Computed values

According to PBE, CaAg (Cmcm) (+0.5% biaxial strain in the (001) plane) has a DOS within ~0.2 eV of EF of 0.596 states/eV per atom, a Fermi velocity averaged over the Fermi surface of 5.548 10⁵ m/s, a strain energy of 0.130 meV/atom and a mean biaxial stress (tension positive) of 0.256 GPa.

According to PET-MAD-S 1.6 (machine-learned potential), MoW2O9 (Cmmm, #65) (remark: without LO-TO splitting) has an ω_max(Γ) of 928 1/cm.

At the PBEsol level, ZnSiH6 (Imma, #74) shows a direction-averaged hole mass mh (harmonic mean) of 0.519 m_0.

According to r2SCAN+D3(BJ), Zr3Se5Te (P3m1, #156) (remark: doubtful) has a c of 18.84 Å.

According to PBEsol, Mo3WTaAs5 (P3m1, #156) (in the TaWMo3P5 lattice) has an average nearest-neighbour interatomic distance of 2.449 Å and an average nearest-neighbor distance at the 6-coordinate As site of 2.455 Å.

According to optB86b-vdW, NaMoCs2F6 (Fm-3m, #225) (biaxial ε∥ = +1.2%, (111) plane) has a maximum atom-resolved spin moment of 2.598 μ_B.

According to LDA, Zr5AsPTe4 (R3m, #160) (remark: doubtful: it includes the strain energy of another functional's geometry) has a ΔEf of -1.14 eV per atom.

According to r2SCAN, PtPd2Fe (Fmmm, #69) (non-spin-polarized) (remark: doubtful: it includes the strain energy of another functional's geometry) has a total energy with respect to the ferromagnetically initialised solution of 1980 meV per Fe atom.

At the PBEsol level, ordered In0.2Ga0.4Al0.4Sb (Imm2, #44) shows a calculated direct band gap of 0.292 eV.

According to r2SCAN, WTa2CN2 (Pm, #6) (remark: doubtful) has a DOS within ~0.2 eV of EF of 0.128 states/eV per atom.

At the GW (G0W0 from PBE) level, NiHfGe (F-43m, #216) (+2% (001) biaxial strain, out-of-plane dimension fixed) shows a calculated Eg of 1.04 eV.

According to LDA, NiPdGe2 (Pmn2_1, #31) has a volume per atom of 14.2 Å3/atom.